DFT results

VPbO2 in R-3m, #166, under uniaxial strain of +2% in the [11-20] direction, other dimensions fixed
functional: DFT (r2SCAN)
magnetic moment per atom: 0.5 Bohr magnetons per atom

MgYCo4 in F-43m, #216
functional: hybrid DFT (HSE06)
magnetic moment per atom: 1.0 Bohr magnetons per atom

cubic Ni4N, -1.2% equibiaxial strain in (001)
functional: optB88-vdW+SOC
magnetic moment per atom: 0.2 Bohr magnetons per atom

TaMoS3Te in P3m1, #156, +2% equibiaxial strain in (0001)
functional: DFT (LDA)
magnetic moment per atom: 0.0 Bohr magnetons per atom

Gd3GaO in Pm-3m, #221
functional: hybrid DFT (HSE06)
remark: not the ground state
magnetic moment per atom: 4.5 Bohr magnetons per atom

Mn3Pb in P63/mmc, #194
functional: hybrid DFT (HSE06)
magnetic moment per atom: 3.2 Bohr magnetons per atom

PtMn in P4/mmm, #123, +0.75% equibiaxial strain in (110)
functional: optB88-vdW
magnetic moment per atom: 0.0 Bohr magnetons per atom

VPt5 in Cmmm
functional: HSEsol
magnetic moment per atom: 0.2 Bohr magnetons per atom

L10 NiPd in P4/mmm
functional: optB88-vdW
magnetic moment per atom: 0.5 Bohr magnetons per atom

Fe8B3C in P422
functional: DFT (LDA)
magnetic moment per atom: 1.2 Bohr magnetons per atom

ZrVI6 in P-31m
functional: PBEsol0
remark: not the ground state
magnetic moment per atom: 0.4 Bohr magnetons per atom

Cs2KMoBr6 in Fm-3m, #225
functional: hybrid DFT (HSE06)
magnetic moment per atom: 0.3 Bohr magnetons per atom

Na4Ni3Pd3 in Cm, #8
functional: SOGGA
magnetic moment per atom: 0.2 Bohr magnetons per atom

D03 Fe3Ga in Fm-3m, #225
functional: r2SCAN-L
magnetic moment per atom: 1.7 Bohr magnetons per atom

MnHfBr6 in R-3
functional: DFT (LDA)
magnetic moment per atom: 0.6 Bohr magnetons per atom

NbCoPdSi2 in I-4m2
functional: HSE12
magnetic moment per atom: 0.4 Bohr magnetons per atom